Relaxed structures from a DFT study of Te on Se's site in Zn4SeS3 (P-43m)

They can include metastable forms and reference structures, such as a clean host or a free molecule. Learned potentials proposed many of the starting structures, and made any amorphous part.

A periodic cell (S18Se5TeZn24, charge -1, net moment 1 μB), relaxed in HSE06 with forces of up to 0.13 eV/Å left:
48
Lattice="-5.4591 -5.4591 5.4591 -5.4591 5.4591 5.4591 -5.4591 0 -10.9182" pbc="T T T"
Zn -6.851 1.351 -6.856
S -8.131 -2.671 -5.567
Se -10.913 0.005 -5.458
S -8.181 2.686 -5.484
Se -5.455 -0.037 -5.444
Te -10.761 -5.294 -5.297
Zn -9.51 1.418 -4.052
Zn -6.891 -1.446 -4.011
Zn -12.319 4.045 -4.026
Zn -9.13 -3.708 -3.679
S -11.02 -2.675 -2.688
S -8.18 0.036 -2.725
S -2.705 0.007 -2.731
S -10.934 2.685 -2.713
Zn -7.007 -3.93 -1.545
Zn -14.952 -1.41 -1.411
Zn -9.489 -1.433 -1.438
Zn -4.015 -1.387 -1.388
Zn -12.319 1.346 -1.403
Zn -6.856 1.435 -1.411
Zn -9.53 3.985 -1.369
Se -10.902 -0.025 0.01
Se -5.455 0.01 -0.02
S -8.164 2.71 0.046
S -8.205 -2.7 0.057
Zn -9.512 -4.085 1.395
Zn -12.296 -1.471 1.38
Zn -6.858 -1.364 1.402
Zn -9.513 1.384 1.408
Zn -4.059 1.409 1.38
Zn -6.824 4.095 1.379
S -10.876 -2.746 2.73
S -5.47 -2.706 2.703
S -2.754 0.01 2.717
S -5.451 2.734 2.717
S -10.847 2.752 2.733
S -13.603 -0.176 2.778
S -8.181 0.01 2.751
Zn -4.076 -1.388 4.034
Zn -6.868 -4.022 4.053
Zn -9.565 -1.345 4.073
Zn -6.845 1.417 4.067
S -8.228 -2.694 5.433
Se -10.996 0.082 5.391
S -8.18 2.724 5.478
Zn -6.891 -1.385 6.835
Zn -9.565 1.39 6.831
S -8.211 0.011 8.15

A periodic cell (S18Se5TeZn24, charge +3, net moment 1 μB), relaxed in HSE06 with forces of up to 0.19 eV/Å left:
48
Lattice="-5.4591 -5.4591 5.4591 -5.4591 5.4591 5.4591 -5.4591 0 -10.9182" pbc="T T T"
Zn -6.988 1.221 -6.827
S -8.005 -2.63 -5.551
Se -5.39 0.048 -5.525
S -8.165 2.717 -5.47
Se -10.948 -0.011 -5.399
Te -11.197 -4.939 -4.988
Zn -6.71 -1.324 -4.068
Zn -9.53 1.401 -4.071
Zn -8.842 -3.909 -3.958
S -11.089 -3.27 -3.222
S -8.125 0.036 -2.802
S -10.884 2.798 -2.793
S -13.614 0.012 -2.707
S -2.777 -0.035 -2.743
Zn -14.739 -1.625 -1.628
Zn -12.19 1.404 -1.455
Zn -4.091 -1.404 -1.367
Zn -6.834 1.441 -1.408
Zn -9.486 4.045 -1.387
Zn -9.101 -1.099 -1.122
S -8.113 -2.774 0.016
Se -10.887 -0.021 -0.035
Se -5.503 -0.013 -0.012
S -8.184 2.718 -0.007
Zn -9.526 -4.039 1.378
Zn -12.228 -1.456 1.363
Zn -6.839 -1.387 1.431
Zn -9.499 1.405 1.403
Zn -4.226 1.37 1.439
Zn -6.891 4.057 1.381
Zn -1.676 -1.522 1.599
S -10.89 -2.745 2.714
S -8.18 -0.002 2.732
S -10.885 2.731 2.716
S -5.459 -2.771 2.756
S -13.501 -0.08 2.772
S -2.95 -0.04 2.808
S -5.531 2.77 2.805
Zn -7.168 -3.835 3.805
Zn -9.574 -1.345 3.989
Zn -12.196 1.406 4.086
Zn -6.892 1.366 4.109
Zn -4.17 -1.458 4.166
S -8.343 -2.744 5.469
Se -10.9 -0.033 5.502
S -8.221 2.717 5.475
Zn -6.978 -1.372 6.743
Zn -9.527 1.372 6.857

A periodic cell (S18Se5TeZn24, charge +2, net moment 2 μB), relaxed in HSE06:
48
Lattice="-5.4591 -5.4591 5.4591 -5.4591 5.4591 5.4591 -5.4591 0 -10.9182" pbc="T T T"
Zn -6.832 1.371 -6.836
S -8.18 -2.73 -5.487
Se -5.444 -0.023 -5.456
S -8.156 2.714 -5.464
Zn -9.498 1.389 -4.072
Zn -6.844 -1.384 -4.039
Zn -9.324 -3.873 -3.861
S -10.902 2.752 -2.756
S -10.933 -2.723 -2.723
S -8.192 -0.005 -2.736
S -2.744 -0.026 -2.745
S -5.462 2.725 -2.721
Zn -14.797 -1.495 -1.541
Zn -6.839 -4.031 -1.386
Zn -9.497 -1.376 -1.379
Zn -4.097 -1.407 -1.408
Zn -12.291 1.385 -1.405
Zn -6.862 1.393 -1.399
Zn -9.505 4.05 -1.375
S -8.194 -2.739 -0.002
Se -10.913 0.01 -0.003
Se -5.465 -0.016 0
S -8.181 2.727 -0.002
Zn -9.549 -4.039 1.383
Zn -12.282 -1.411 1.387
Zn -6.886 -1.389 1.386
Zn -9.505 1.399 1.396
Zn -4.088 1.386 1.381
Zn -6.852 4.048 1.377
Zn -1.603 -1.51 1.574
S -5.446 -2.747 2.742
S -13.63 -0.025 2.733
S -8.182 0 2.733
S -10.917 2.722 2.715
S -5.454 2.737 2.73
S -2.779 0.025 2.773
Zn -7.087 -3.878 3.896
Zn -9.545 -1.37 4.035
Zn -6.853 1.391 4.047
Zn -4.099 -1.385 4.096
S -8.195 2.733 5.445
Te -5.45 5.446 5.44
S -8.223 -2.7 5.479
Se -10.932 0.001 5.452
Se -5.456 0.027 5.454
Zn -6.823 -1.387 6.815
Zn -9.531 1.375 6.838
S -8.134 0.021 8.135

A periodic cell (S18Se5TeZn24, charge +2), relaxed in DD-RSH-CAM:
48
Lattice="-5.4591 -5.4591 5.4591 -5.4591 5.4591 5.4591 -5.4591 0 -10.9182" pbc="T T T"
Zn -6.955 1.237 -6.894
S -8.022 -2.637 -5.545
Se -5.394 0.06 -5.531
S -8.149 2.702 -5.483
Se -10.961 -0.017 -5.401
Te -11.109 -5.052 -5.043
Zn -6.715 -1.33 -4.087
Zn -9.537 1.403 -4.086
Zn -8.881 -3.991 -3.99
S -11.103 -3.289 -3.297
S -8.126 0.038 -2.813
S -10.876 2.75 -2.755
S -13.61 0.005 -2.714
S -2.763 -0.02 -2.727
Zn -14.771 -1.569 -1.569
Zn -6.745 -4.037 -1.358
Zn -4.074 -1.388 -1.362
Zn -12.213 1.394 -1.447
Zn -6.83 1.447 -1.416
Zn -9.492 4.048 -1.396
Zn -9.134 -1.111 -1.153
S -8.133 -2.759 0.013
Se -10.899 -0.028 -0.027
Se -5.51 -0.002 -0.01
S -8.182 2.722 -0.006
Zn -9.505 -4.055 1.398
Zn -12.244 -1.464 1.369
Zn -6.834 -1.389 1.438
Zn -9.504 1.413 1.401
Zn -4.201 1.413 1.42
Zn -6.892 4.074 1.393
Zn -1.597 -1.5 1.589
S -10.886 -2.742 2.707
S -8.183 0.019 2.725
S -10.889 2.745 2.719
S -5.495 -2.763 2.752
S -13.467 -0.085 2.808
S -2.946 -0.042 2.782
S -5.531 2.788 2.821
Zn -7.088 -3.912 3.969
Zn -9.597 -1.309 4.001
Zn -4.183 -1.461 4.14
Zn -6.896 1.38 4.117
S -8.398 -2.691 5.436
Se -10.915 -0.001 5.513
S -8.216 2.727 5.493
Zn -6.989 -1.425 6.732
Zn -9.541 1.391 6.884

A periodic cell (S18Se5TeZn24, charge +1, net moment 1 μB), relaxed in DD-RSH-CAM:
48
Lattice="-5.4591 -5.4591 5.4591 -5.4591 5.4591 5.4591 -5.4591 0 -10.9182" pbc="T T T"
S -8.199 0.006 -8.175
Zn -9.387 3.936 -6.953
Zn -6.818 1.357 -6.851
S -8.141 -2.676 -5.489
S -8.147 2.68 -5.459
Te -10.915 5.424 -5.458
Se -5.403 -0.001 -5.45
Zn -6.824 -1.359 -4.051
Zn -9.512 1.387 -4.057
Zn -9.384 -3.843 -3.966
S -10.934 -2.7 -2.713
S -8.185 -0.003 -2.725
S -2.695 -0.009 -2.69
S -10.92 2.708 -2.725
Zn -6.873 -4.043 -1.416
Zn -9.513 -1.374 -1.376
Zn -4.074 -1.419 -1.393
Zn -12.307 1.374 -1.388
Zn -6.86 1.405 -1.402
Zn -9.521 4.042 -1.4
S -8.187 -2.727 -0.002
Se -10.92 0 0.019
Se -5.455 -0.002 -0.024
S -8.189 2.73 -0.003
Zn -9.504 -4.043 1.411
Zn -12.303 -1.418 1.389
Zn -6.862 -1.375 1.373
Zn -9.516 1.404 1.398
Zn -4.069 1.372 1.384
Zn -6.856 4.04 1.394
S -10.914 -2.73 2.733
S -5.44 -2.701 2.711
S -13.682 -0.008 2.685
S -8.19 -0.004 2.721
S -10.921 2.729 2.721
S -5.457 2.706 2.717
Zn -6.996 -3.842 3.957
Zn -9.551 -1.361 4.047
Zn -4.073 -1.371 4.074
Zn -6.864 1.387 4.052
Se -10.973 -0.003 5.444
S -8.233 -2.677 5.486
Se -5.459 0.016 5.457
S -8.232 2.677 5.453
Zn -6.842 -1.371 6.843
Zn -9.559 1.355 6.846
Zn -6.994 3.934 6.946
S -8.177 0.007 8.17

A periodic cell (S18Se5TeZn24), relaxed in DD-RSH-CAM:
48
Lattice="-5.4591 -5.4591 5.4591 -5.4591 5.4591 5.4591 -5.4591 0 -10.9182" pbc="T T T"
Zn -6.843 1.384 -6.873
S -8.161 -2.699 -5.456
Se -5.446 0 -5.475
S -8.159 2.701 -5.461
Zn -6.837 -1.376 -4.055
Zn -9.515 1.401 -4.061
Zn -9.444 -3.979 -3.985
S -2.754 0.004 -2.76
S -10.914 -2.696 -2.706
S -5.458 -2.726 -2.728
S -13.626 -0.003 -2.747
S -8.185 0.006 -2.732
S -10.916 2.7 -2.703
Zn -6.849 -4.045 -1.383
Zn -9.516 -1.371 -1.385
Zn -4.055 -1.399 -1.407
Zn -12.321 1.384 -1.381
Zn -6.858 1.41 -1.41
Zn -9.511 4.053 -1.404
S -8.188 -2.712 -0.002
Se -10.92 0.004 0.021
Se -5.455 0.005 -0.026
S -8.188 2.723 -0.003
Zn -9.528 -4.043 1.379
Zn -12.323 -1.398 1.403
Zn -6.859 -1.37 1.382
Zn -9.518 1.411 1.405
Zn -4.056 1.386 1.378
Zn -6.866 4.053 1.4
S -10.918 -2.725 2.723
S -5.461 -2.698 2.7
S -8.192 0.006 2.726
S -2.751 -0.003 2.743
S -5.461 2.702 2.7
S -13.623 0.004 2.755
Zn -6.933 -3.98 3.98
Zn -3.987 3.98 3.986
Zn -9.539 -1.376 4.051
Zn -4.07 -1.399 4.071
Zn -6.861 1.399 4.057
Te -5.459 -5.456 5.456
S -8.216 -2.7 5.451
Se -10.93 -0.001 5.47
Se -5.457 0.006 5.458
S -8.216 2.702 5.455
Zn -6.847 -1.398 6.843
Zn -9.533 1.384 6.869
Zn -6.93 3.98 6.929

A periodic cell (S18Se5TeZn24, charge -1, net moment 1 μB), relaxed in DD-RSH-CAM:
48
Lattice="-5.4591 -5.4591 5.4591 -5.4591 5.4591 5.4591 -5.4591 0 -10.9182" pbc="T T T"
Zn -6.862 -1.417 -9.473
Zn -6.85 1.343 -6.859
S -8.128 -2.673 -5.563
Se -10.912 0.005 -5.458
S -8.175 2.685 -5.489
Se -5.456 -0.037 -5.439
Te -10.766 -5.305 -5.305
Zn -9.51 1.423 -4.056
Zn -6.892 -1.447 -4
Zn -9.14 -3.713 -3.687
S -11.019 -2.673 -2.683
S -8.181 0.046 -2.725
S -2.698 0.005 -2.721
S -10.935 2.68 -2.708
Zn -7.005 -3.926 -1.543
Zn -14.946 -1.414 -1.416
Zn -9.477 -1.434 -1.439
Zn -4.015 -1.386 -1.384
Zn -12.323 1.338 -1.404
Zn -6.857 1.44 -1.41
Zn -9.532 3.984 -1.366
Se -10.901 -0.026 0.003
Se -5.457 0.011 -0.02
S -8.166 2.709 0.048
S -8.205 -2.705 0.066
Zn -9.509 -4.093 1.401
Zn -12.295 -1.469 1.376
Zn -6.86 -1.363 1.402
Zn -9.512 1.376 1.407
Zn -4.062 1.413 1.38
Zn -6.826 4.099 1.376
S -10.877 -2.748 2.727
S -5.468 -2.703 2.698
S -2.763 0.008 2.717
S -5.455 2.742 2.716
S -10.838 2.75 2.733
S -13.605 -0.172 2.776
S -8.175 0.013 2.756
Zn -4.078 -1.391 4.037
Zn -6.871 -4.01 4.051
Zn -9.571 -1.341 4.066
Zn -6.842 1.421 4.068
S -8.238 -2.689 5.431
Se -10.996 0.089 5.39
S -8.175 2.729 5.478
Zn -6.888 -1.391 6.829
Zn -9.561 1.394 6.828
S -8.211 0.006 8.142

A periodic cell (S18Se5TeZn24, charge -2), relaxed in DD-RSH-CAM:
48
Lattice="-5.4591 -5.4591 5.4591 -5.4591 5.4591 5.4591 -5.4591 0 -10.9182" pbc="T T T"
Zn -6.783 1.289 -6.806
S -8.167 -2.642 -5.735
Se -10.891 -0.006 -5.474
S -8.149 2.676 -5.501
Te -10.722 -5.278 -5.299
Se -5.586 -0.167 -5.297
Zn -4.091 1.293 -4.091
Zn -9.492 1.429 -4.07
Zn -12.265 4.057 -3.996
Zn -9.036 -3.625 -3.671
Zn -7.15 -1.778 -3.726
S -11.003 -2.682 -2.652
S -2.642 0.037 -2.729
S -8.216 0.086 -2.674
S -10.919 2.66 -2.705
Zn -7.234 -3.656 -1.851
Zn -12.353 1.334 -1.451
Zn -14.927 -1.413 -1.409
Zn -9.554 -1.355 -1.362
Zn -6.836 1.457 -1.412
Zn -3.901 -1.344 -1.344
Zn -9.595 3.966 -1.258
Se -5.436 0.012 -0.022
S -8.271 -2.709 0.072
Se -10.978 0.027 0.074
S -8.134 2.693 0.075
Zn -6.778 4.137 1.337
Zn -12.338 -1.478 1.439
Zn -6.867 -1.396 1.353
Zn -9.462 1.362 1.438
Zn -4.051 1.444 1.361
S -5.45 -2.709 2.63
S -10.851 -2.758 2.72
S -2.725 0.06 2.677
S -5.444 2.758 2.714
S -13.671 -0.272 2.845
S -8.13 -0.025 2.76
S -10.641 2.764 2.8
Zn -4.085 -1.345 3.927
Zn -6.819 -3.989 4.036
Zn -9.594 -1.314 4.077
Zn -6.829 1.419 4.062
Se -11.056 0.147 5.299
S -8.221 -2.679 5.406
S -8.11 2.728 5.514
Zn -6.851 -1.426 6.823
Zn -9.568 1.344 6.755
S -8.21 -0.03 8.096

A periodic cell (S18Se5TeZn24, charge +4, net moment 2 μB), relaxed in DD-RSH-CAM:
48
Lattice="-5.4591 -5.4591 5.4591 -5.4591 5.4591 5.4591 -5.4591 0 -10.9182" pbc="T T T"
Zn -6.767 1.186 -6.817
S -7.936 -2.55 -5.681
Se -10.822 0.016 -5.485
S -8.143 2.629 -5.545
Se -5.456 -0.009 -5.248
Zn -9.272 -3.943 -4.634
Zn -9.455 1.358 -4.035
Zn -6.854 -1.421 -3.918
S -10.815 2.811 -2.834
S -2.726 -0.057 -2.658
S -8.212 -0.029 -2.684
S -5.51 2.717 -2.656
S -8.785 -4.82 -2.473
S -10.271 -3.325 -2.513
Zn -12.174 1.411 -1.533
Zn -4.117 -1.423 -1.358
Zn -6.933 1.391 -1.355
Zn -9.654 4.084 -1.271
Zn -6.876 -3.878 -1.239
Zn -9.364 -1.391 -1.238
Se -10.924 0.017 -0.033
Se -5.488 0.013 -0.002
S -8.262 2.743 -0.018
S -8.157 -2.672 0.237
Zn -12.01 -1.723 1.095
Zn -4.107 1.399 1.347
Zn -9.526 1.407 1.432
Zn -6.937 4.042 1.366
Zn -9.501 -4.04 1.525
Zn -6.81 -1.292 1.504
S -2.673 0.07 2.623
S -5.505 2.731 2.706
S -5.394 -2.706 2.754
S -8.199 0.041 2.768
S -10.937 2.686 2.776
Zn -7.071 -3.808 3.816
Zn -9.599 -1.309 4.005
Zn -3.999 -1.321 3.983
Zn -6.848 1.39 4.077
S -8.258 -2.704 5.428
Se -11.039 -0.031 5.429
S -8.274 2.627 5.442
Te -5.547 5.329 5.35
Zn -7.13 -1.074 6.493
Zn -9.653 1.344 6.81
Zn -7.117 3.792 6.978
S -8.188 0.046 8.166
Zn -9.262 -1.666 9.228

A periodic cell (S18Se5TeZn24, charge +3, net moment 1 μB), relaxed in DD-RSH-CAM:
48
Lattice="-5.4591 -5.4591 5.4591 -5.4591 5.4591 5.4591 -5.4591 0 -10.9182" pbc="T T T"
Zn -6.998 1.236 -6.832
S -7.996 -2.621 -5.561
Se -5.393 0.054 -5.535
S -8.165 2.725 -5.466
Se -10.962 -0.011 -5.392
Te -11.186 -4.918 -4.954
Zn -6.699 -1.322 -4.074
Zn -9.534 1.412 -4.078
Zn -8.82 -3.888 -3.944
S -11.073 -3.259 -3.213
S -8.128 0.035 -2.818
S -10.889 2.81 -2.805
S -13.62 0.018 -2.699
S -2.777 -0.046 -2.741
Zn -14.77 -1.591 -1.596
Zn -12.185 1.413 -1.467
Zn -4.096 -1.411 -1.368
Zn -6.84 1.439 -1.421
Zn -9.489 4.05 -1.401
Zn -9.104 -1.126 -1.145
Se -10.882 -0.03 -0.052
S -8.104 -2.784 0.015
Se -5.505 -0.005 -0.018
S -8.195 2.713 -0.019
Zn -9.516 -4.051 1.377
Zn -12.22 -1.457 1.362
Zn -6.828 -1.392 1.424
Zn -9.496 1.389 1.399
Zn -4.227 1.382 1.446
Zn -6.899 4.047 1.376
Zn -1.688 -1.506 1.604
S -10.88 -2.753 2.712
S -8.173 -0.01 2.735
S -10.888 2.717 2.712
S -5.465 -2.774 2.755
S -13.488 -0.084 2.768
S -2.964 -0.035 2.816
S -5.538 2.777 2.81
Zn -7.171 -3.837 3.79
Zn -9.566 -1.354 4
Zn -12.19 1.385 4.093
Zn -6.895 1.37 4.111
Zn -4.184 -1.464 4.174
S -8.321 -2.762 5.476
Se -10.894 -0.047 5.507
S -8.225 2.721 5.48
Zn -6.988 -1.374 6.764
Zn -9.531 1.37 6.862

A periodic cell (S18Se5TeZn24, charge +2, net moment 2 μB), relaxed in DD-RSH-CAM:
48
Lattice="-5.4591 -5.4591 5.4591 -5.4591 5.4591 5.4591 -5.4591 0 -10.9182" pbc="T T T"
Zn -6.827 1.368 -6.83
S -8.182 -2.731 -5.494
Se -5.441 -0.027 -5.455
S -8.151 2.713 -5.46
Zn -9.497 1.389 -4.071
Zn -6.845 -1.386 -4.044
Zn -9.306 -3.855 -3.846
S -10.901 2.762 -2.764
S -10.937 -2.724 -2.723
S -8.194 -0.009 -2.738
S -2.741 -0.031 -2.741
S -5.459 2.721 -2.72
Zn -14.768 -1.507 -1.558
Zn -6.843 -4.036 -1.388
Zn -9.5 -1.377 -1.376
Zn -4.103 -1.407 -1.409
Zn -12.282 1.389 -1.407
Zn -6.862 1.388 -1.402
Zn -9.504 4.047 -1.373
S -8.195 -2.742 -0.001
Se -10.912 0.011 -0.003
Se -5.467 -0.018 0.001
S -8.18 2.722 -0.002
Zn -9.546 -4.045 1.384
Zn -12.275 -1.412 1.388
Zn -6.883 -1.393 1.386
Zn -9.504 1.397 1.399
Zn -4.096 1.388 1.381
Zn -6.852 4.047 1.374
Zn -1.627 -1.514 1.59
S -5.444 -2.753 2.747
S -13.633 -0.031 2.729
S -8.18 -0.004 2.736
S -10.921 2.719 2.714
S -5.454 2.745 2.738
S -2.786 0.037 2.779
Zn -7.11 -3.86 3.887
Zn -9.548 -1.368 4.038
Zn -6.854 1.392 4.047
Zn -4.102 -1.382 4.097
S -8.195 2.739 5.441
Te -5.447 5.433 5.43
S -8.228 -2.695 5.487
Se -10.935 0.002 5.452
Se -5.457 0.031 5.455
Zn -6.82 -1.384 6.814
Zn -9.532 1.376 6.83
S -8.129 0.032 8.13

A periodic cell (S18Se5TeZn24, charge +1, net moment 1 μB), relaxed in DD-RSH-CAM:
48
Lattice="-5.4591 -5.4591 5.4591 -5.4591 5.4591 5.4591 -5.4591 0 -10.9182" pbc="T T T"
Zn -6.979 -1.485 -9.371
Zn -6.848 1.359 -6.854
S -8.168 -2.72 -5.482
Se -5.449 -0.005 -5.466
S -8.147 2.703 -5.44
Zn -6.838 -1.382 -4.052
Zn -9.522 1.397 -4.051
Zn -9.293 -3.962 -3.916
S -10.925 -2.772 -2.77
S -13.592 0.021 -2.765
S -2.768 -0.007 -2.752
S -8.197 -0.011 -2.745
S -10.911 2.707 -2.702
S -5.453 2.718 -2.721
Zn -14.771 -1.49 -1.507
Zn -6.824 -4.05 -1.365
Zn -9.507 -1.407 -1.411
Zn -4.083 -1.395 -1.393
Zn -12.28 1.375 -1.372
Zn -6.874 1.399 -1.414
Zn -9.517 4.042 -1.379
S -8.19 -2.73 -0.013
Se -10.899 -0.027 0.005
Se -5.47 0.018 -0.004
Te -0.04 -0.011 -0.015
S -8.184 2.72 0.002
Zn -9.535 -4.044 1.379
Zn -12.277 -1.415 1.411
Zn -6.877 -1.37 1.376
Zn -9.515 1.399 1.399
Zn -4.091 1.406 1.401
Zn -6.88 4.064 1.391
S -5.471 -2.705 2.695
S -8.193 0.01 2.733
S -10.921 2.724 2.727
S -13.595 -0.04 2.772
S -2.79 0.014 2.768
S -5.473 2.773 2.776
Zn -6.982 -3.954 3.94
Zn -9.534 -1.385 4.046
Zn -4.109 -1.406 4.078
Zn -6.881 1.399 4.077
S -8.226 -2.715 5.469
Se -10.918 -0.021 5.472
Se -5.467 0.016 5.46
S -8.212 2.732 5.472
Zn -6.841 -1.403 6.811
Zn -9.546 1.389 6.856
